Q: What does GGA-PBEsol give for K2InGaTe4 (C2)?
A: The directionally averaged hole effective mass (harmonic mean) is 0.515 m0.

As measured, unstrained Ge (Fd-3m) has a hole mass of 0.28 m_e (298 K).
Q: What does GFN1-xTB (tight binding) give for ST12 Ge (+0.5% (001) biaxial strain)?
A: The directionally averaged hole effective mass (harmonic mean) is 0.204 m0, the strain energy Es is 0.495 meV/atom and the average in-plane normal stress (+ tensile, − compressive) is 0.699 GPa.

Q: What does non-SCC DFTB+LJ (tight binding) give for triclinic C₁₀H₂₂ (P1̄) (pressurized to 2 GPa) (remark: doubtful)?
A: The directionally averaged hole effective mass (harmonic mean) is 6.405 m0.

Task: estimate the GGA-PBEsol result for tetragonal CaBa₄O₅ (I4/m).
Answer: directionally averaged hole effective mass (harmonic mean) 0.924 m0, arithmetic mean of the Voigt and Reuss shear moduli 39.29 GPa, VRH Young's modulus 100.8 GPa, single-crystal elastic constant C11 134.2 GPa and single-crystal elastic constant C12 53.77 GPa

Task: estimate the PBEsol+D3(BJ) result for trigonal Ga₃Se₂S (P3m1) (-1.5% (0001) biaxial strain).
Answer: directionally averaged hole effective mass (harmonic mean) 0.271 m0, strain energy Es 4.396 meV/atom and average in-plane normal stress (+ tensile, − compressive) -2.024 GPa

Task: estimate the MS0 result for Cs2NiBrCl5 (I4mm) (remark: doubtful: the cell may not be fully relaxed).
Answer: directionally averaged hole effective mass (harmonic mean) 2.071 m0

Task: estimate the r²SCAN result for rhombohedral TlYB₂O₆ (R3̄).
Answer: directionally averaged hole effective mass (harmonic mean) 1.435 m0

Q: What does mTASK give for tetragonal CS₂ (P4₂/mnm) (remark: doubtful)?
A: The directionally averaged hole effective mass (harmonic mean) is 1.478 m0.

Task: estimate the r²SCAN result for trigonal SnCd₃Pb₂S₆ (P3m1).
Answer: directionally averaged hole effective mass (harmonic mean) 0.464 m0 and optical transition energy (median) 3.461 eV

Q: What does r2SCAN+D3(BJ) give for In2Al2STe3 (P3m1)?
A: The directionally averaged hole effective mass (harmonic mean) is 0.297 m0.

Task: estimate the DFT-LDA result for orthorhombic PdBaS₂ (Cmcm) (-3% (001) biaxial strain) (remark: doubtful).
Answer: directionally averaged hole effective mass (harmonic mean) 0.996 m0

Q: What does r2SCAN+D4 give for corundum-type In₂O₃ (R3̄c) (sheared by +4.5% between the [11̄00] and [112̄0] axes) (remark: doubtful)?
A: The directionally averaged hole effective mass (harmonic mean) is 1.467 m0.